A vacancy–P defect pair (V(N)–P(Si)) in β-trisilicon tetranitride (charge -3, spin 1/2, on the N site with 3 Si at a mean 1.74 Å, about Cs symmetry, nucleus: N with 2 Si at 1.62 to 1.63 Å, 2.51 Å from the atom with the most spin, mean of 2 alike) was studied in PBEsol on HSE06 geometries (remark: its atoms moved far from the named sites), where its ¹⁴N isotropic hyperfine coupling constant equals 8.45 MHz, its ¹⁴N dipolar HFCC A_dip (A∥ = A_iso + 2A_dip) equals 2.05 MHz, its ¹⁴N NQCC equals 0.85 MHz and its Voronoi atomic spin population ρ equals 0.044 electrons.